{"compound": "triclinic S2Se2Te2Zr3", "space_group": "No. 1", "system": "P1 configuration, 40% heteroatomic pairs", "method": "r2SCAN+D3(BJ)", "crystal density [g/cm³]": 5.138, "mean nearest-neighbour (NN) spacing [Å]": 2.650, "a-axis lattice constant [Å]": 6.608, "lattice constant b [Å]": 7.466, "c [Å]": 9.970}
{"compound": "rhombohedral nickel titanate (NiTiO3)", "space_group": "No. 146", "method": "r²SCAN", "crystal density [g/cm³]": 5.084, "mean nearest-neighbour (NN) spacing [Å]": 1.911, "a-axis lattice constant [Å]": 5.037, "c [Å]": 27.57, "lab value": "NiTiO3 (hexagonal, R-3): density 5 g/cm³ (298 K)"}
{"compound": "trigonal ordered In0.25Ga0.375Al0.375As", "space_group": "No. 156", "system": "P3m1 configuration, 40% heteroatomic pairs", "method": "HSE", "crystal density [g/cm³]": 4.798, "mean nearest-neighbour (NN) spacing [Å]": 2.481, "a-axis lattice constant [Å]": 4.077, "c [Å]": 26.90}
{"compound": "orthorhombic GaLuZn2", "space_group": "No. 63", "method": "r²SCAN", "crystal density [g/cm³]": 8.952, "mean nearest-neighbour (NN) spacing [Å]": 2.640, "a-axis lattice constant [Å]": 4.273, "lattice constant b [Å]": 10.02, "c [Å]": 6.510, "average nearest-neighbor distance at the 17-coordinate Lu site [Å]": 3.195}
{"compound": "trigonal Cr4Mo3Nb2", "space_group": "No. 164", "method": "r²SCAN", "crystal density [g/cm³]": 8.809, "mean nearest-neighbour (NN) spacing [Å]": 2.599, "a-axis lattice constant [Å]": 4.306, "c [Å]": 8.000, "average nearest-neighbor distance at the 8-coordinate Cr site [Å]": 2.634}
{"compound": "tetragonal MnPd6Sc", "space_group": "No. 123", "method": "GGA-PBEsol", "crystal density [g/cm³]": 10.34, "mean nearest-neighbour (NN) spacing [Å]": 2.733, "a-axis lattice constant [Å]": 3.904, "c [Å]": 7.781, "average nearest-neighbor distance at the 12-coordinate Sc site [Å]": 2.779}
{"compound": "tetragonal AgGa5Ru4", "space_group": "No. 123", "method": "r²SCAN", "crystal density [g/cm³]": 10.16, "mean nearest-neighbour (NN) spacing [Å]": 2.586, "a-axis lattice constant [Å]": 3.053, "c [Å]": 15.09, "average nearest-neighbor distance at the 14-coordinate Ag site [Å]": 2.909}
{"compound": "IrPdGe2Si2", "space_group": "R-3m", "method": "r²SCAN", "crystal density [g/cm³]": 8.345, "mean nearest-neighbour (NN) spacing [Å]": 2.516, "a-axis lattice constant [Å]": 4.130, "c [Å]": 20.21, "average nearest-neighbor distance at the 8-coordinate Pd site [Å]": 2.534}